DFT results

r²SCAN+rVV10 run on YCF7 in P-3 finished: mass density = 2.91 g cm⁻³, energy above the convex hull of competing phases = 97 meV per atom, cohesion energy = 5.08 eV per atom
r²SCAN+rVV10 run on Nb2Ni3P4 in Cmce, orthorhombic finished: volume per atom = 12.7 Å³ per atom
r²SCAN+U run on Ni3SiO5 in P21/m, monoclinic finished: formation energy = -1.86 eV per atom
r²SCAN+rVV10 run on KCuS in P63/mmc, hexagonal finished: total magnetic moment per atom = 0.00 μ_B/atom
PBEsol+DMFT at 600 K with a fixed double counting, paramagnetic run on ThFe2B2 in Fddd, double counting: fixed, bands: pbesol, kelvin: 600 finished: PM-state E_gap (DMFT) = 0.0 eV, mass enhancement m*/m from DFT+DMFT = 1.23, Sommerfeld constant per formula unit calculated within DMFT = 6.3 mJ/(mol K²), largest screened local moment along one axis from paramagnetic DMFT = 0.16 μ_B, maximum root-mean-square z component of the instantaneous local moment in DMFT = 1.70 μ_B
r2SCAN meta-GGA run on CoPd7Si4 in P-62m finished: bulk elastic modulus = 182 GPa
r2SCAN meta-GGA run on KFeCrV2O8(OH) in P21/m, monoclinic finished: volume per atom = 12.7 Å³ per atom
HSE06 hybrid DFT run on MgSc2ON2 in P21/m, monoclinic finished: calculated minimum vertical gap between the valence and conduction bands = 2.46 eV